Simulation summary

Crystal  Space group  Case  Theory  Remark  Result
a-In–Ga–Zn–O with cation ratio In:Ga:Zn = 2:1:3  -  Zn atom (bonded to 4 O; 2.81 Å from the defect) at interstitial H (charge +1; as a hydroxyl; nearest metals In at 2.4 Å, Zn at 2.4 Å, Zn at 2.5 Å, Zn at 2.6 Å and Zn at 2.7 Å)  DFT-r2SCAN  not checked against measurements; a learned potential made the glass; without the cell's charged background, about 0.2 eV higher per unit of positive charge; with the core hole its sign may differ  initial-state chemical shift of the Zn 1s binding energy from its mean in the defect-free film 0.04 eV; initial-state ΔBE(Zn 1s) vs. the same atom without the defect 0.09 eV
interstitial O near the Al2SiO5/GaN(0001) interface  -  1.3 Å into the GaN from interface 2, the N face, (000-1), of GaN against Al2SiO5, bonded to 4 Ga at charge +2, bonded to 3 Ga at charge -2  DFT-HSE06  one site in one model; includes a wider rearrangement of the stack; the defect moves or rebonds away from this site; its depth differs with its charge; this method missed its lab check  ε(+2/0) − E_VBM, GaN 1.41 eV; (+2/0) charge transition level below the CBM of GaN 1.80 eV; +2/0 trap level above the valence band edge of amorphous Al2SiO5 2.36 eV; E_CBM(a-Al2SiO5) − ε(+2/0) 3.35 eV
AlSb (F-43m) with Mg on 1.56% of the Al sites (2.7×10²⁰ cm⁻³)  -  periodic array of neutral dopants, at the undoped r2SCAN+rVV10 lattice, no spin-orbit coupling  TASK on r2SCAN geometries  not checked against measurements  band velocity renormalization v/v_undoped at the Fermi surface (corrected for Brillouin-zone folding) 0.94; spectral weight of the unfolded band at the Fermi surface 92 %; Mg character of the band at the Fermi surface 0.4 %; host band weight on the substitution site before doping (at the Fermi surface) 0.2 %
wurtzite AlN  -  Si–Li defect pair (Si(Al)–Li(Al)), charge -1, atom: Si with 4 N at 1.70 to 1.80 Å, part of the defect  r2SCAN ΔSCF  such values missed their lab check; the frozen core may make Si's shifts 10 to 20% too large  Si 2p binding energy minus that of silicon substituting for aluminum in charge state +1 -1.22 eV; initial-state term of ΔEB(Si 2p) (reference: Si on the Al site, defect charge +1) -1.23 eV; final-state screening term in ΔEB(Si 2p) relative to Si_Al(q = +1) 0.01 eV
the second intermediate in the aqueous oxidation of the Si-Si bond of SiH(OH)2-SiH3 (a cluster model of silicon) by peracetic acid with HF  -  3 further explicit waters, etchant at 1 mol/L, its parts already together, multistep oxidation; at this point: adduct  ωB97M-V/SMD//B3LYP-D4  -  Wiberg bond index (WBI) for the Si-Si bond to the departing group 0.90; central Si atomic charge (IAO) 1.21 e; IAO charge on the leaving Si 0.32 e
diamond cubic Si  -  Cl–C defect pair (Cl(i)–C(Si)), total magnetic moment 1 μB for q = 0 and 0 μB for q = -1, metastable configuration at q = -1  DFT-HSE06  one charge would lose its carrier to a band; such energies were too low in their lab check  vertical excitation energy from the defect level to the CBM, initial charge state -1 0.07 eV; photon energy of vertical emission on hole capture at charge -1, if radiative 1.08 eV
Si at the Σ11 (332)[1-10] STGB in bcc W  -  area per solute atom of 0.94 nm²  DFT-PBEsol  only its sign in r2SCAN was checked against measurements  free-surface minus interface segregation energy per solute atom (Rice-Wang, negative = embrittling), with the most stable site on either fracture surface -1.11 eV
transition state for the gas-phase protolysis reaction SiBr(OH)3 + H2O → Si(OH)4 + HBr  -  on the singlet potential energy surface  ωB97X-D3(BJ)  -  d(H–Br) of the forming bond 2.45 Å; Mayer bond index for the forming H-Br bond 0.06
diamond-cubic Ge  Fd-3m, no. 227  vacancy–C defect pair (V(Ge)–C(Ge)), most favourable atomic arrangement for each defect charge  DFT-HSE06  the spin is unsure  transition level ε(-/0) measured from the VBM 0.17 eV; pressure derivative of the (0/-1) level position above the valence-band maximum 1 meV/GPa; linear pressure coefficient of E_CBM − ε(0/-1) 49 meV/GPa
(Li, Ti)-codoped w-AlN with Li on 8.33% and Ti on 16.7% of cation sites  -  zero stress, single Al36Ti8Li4N48 SQS, homogeneous polarization switching via the nonpolar h-BN-like phase  DFT-PBEsol  the same calculation in r2SCAN+rVV10 missed its lab check; real films switch at far lower fields  intrinsic Ec from the steepest slope of the path (forward) 10.5 MV/cm; intrinsic coercive field for backward switching, from the steepest slope of the energy path 11.9 MV/cm
acid hydrolysis of the Si–F bond in Si(SiH3)3–F (a cluster model of halogen-etched silicon) by H3O⁺ in aqueous solution  -  1 M etchant, +2 explicit H2O, direct reaction, no adduct formed  ωB97M-V/C-PCM//B3LYP-D4  this method missed its lab check; probably too high, as the hydronium must stay beside the bond  free energy of activation ΔG_act (25 °C, max. rise from reactants or any prior minimum) 82.1 kJ/mol; log10 of the pseudo-first-order Eyring rate constant per bond in s⁻¹ at 25 °C and 1 mol/L etchant -1.6
B3 AlP  -  P-site B (B(P))  DFT-r2SCAN  -  closest boron–aluminum distance, charge state +1 2.14 Å; displacement of B from the lattice site in charge state +1 0.45 Å
aminated (001) surface of monoclinic HfO2 with 3.8 bridging NH2 and 3.8 bridging OH groups per nm²  -  O atom (bonded to H and O; accepting an H bond from N, donating an H bond to O) of intact adsorbed H2O2, adsorbed at a surface density of 0.95 × 10¹⁴ per cm²  r2SCAN on r2SCAN+rVV10 geometries  the surface is metastable, as it has a lower form; less sure, as electrons probably drifted into a level that the hole pulls down  Bader charge of O with the core hole (hole charge included) -0.46 e; Bader electrons gained by the adsorbate upon core-hole creation (overestimates the charge transfer) 0.49
Al1 Ir1  Pm-3m, no. 221  Zn diffusing by the vacancy mechanism, substitutional on the Al site, paired with V_Al  DFT-r2SCAN  not checked against measurements; the ideal crystal is unstable in this method; an upper bound; activation energies built on it missed their lab check  3D migration barrier 2.46 eV; highest saddle-point energy for solute jumps, relative to the most stable solute–vacancy pair 1.98 eV
an extra Ge atom in amorphous Si4O5N2  -  charge +1, Fermi level at mid-gap, mean over cells' lowest sites  DD-PBE0 on r2SCAN geometries  not checked against measurements; a learned potential made the glass; charge or spin leaves the guest in some cells  solution energy relative to an isolated Ge atom -1.86 eV
H loss from SiHCl3* to give SiCl3* and H* on the Si-terminated (112) facet of tetragonal-phase MoSi2 already carrying 5.6 I adatoms per nm²  -  surface cell area 1.24 nm²  RPBE//rev-vdW-DF2  the barrier may be too high, as the path starts above the reactants' lowest state; the surface itself rearranges; the layer rearranges into a higher form than its reference, and a lower one may exist; the search may have missed a lower arrangement of the layer  transition-state level on the energy profile, with the gas-phase reactant as zero 3.71 eV; TS energy shift, covered minus clean surface, gas-referenced 2.81 eV